Calculated properties

compound, space group, case, functional, result
lanthanum aluminum silicide (LaAlSi), I41md, (105) facet, DFT (r2SCAN), specific surface energy 1.2 J/m^2
ordered Hf0.875Zr0.125O2, P1, -, DFT (r2SCAN), ion-clamped dielectric constant (r²SCAN) 4.74
intermetallic HfTa3Ga2 (101), Fmm2, -, DFT (r2SCAN), specific surface energy 2.4 J/m^2
Ba2CuGe2O7, P-421m, -, hybrid DFT (HSE06), theoretical band gap 3.9 eV
CdIn2SiAs4, I-4, -, r2SCAN+rVV10, total magnetic moment per atom 0.0 μB per atom
calcium gallium nitride (Ca3Ga2N4), C2/c, -, "the study of doping limits (r2SCAN, against HSE06's band edges)", n-type pinning energy below the CBM 0.76 eV; p-type doping limit relative to the valence band maximum 0.37 eV
intermetallic SrLa4Pt4 (100), Pnma, slab: large, RPBE, H adsorption energy (RPBE) -0.65 eV; RPBE adsorption energy of CO -1.681 eV; ΔE_H* − ΔE_CO* from RPBE 1.03 eV
CdAlSbSe, R3m, -, G0W0@r2SCAN, theoretical Eg^G₀W₀ 1.49 eV